Computed values

compound, space group, method, remark, ΔE_mix vs. Pn-3m Cu2O and Pn-3m Ag2O [meV atom⁻¹]
AgCu3O2, R-3m, PBE, doubtful: the cell and its end members may not have kept one structure, -27.24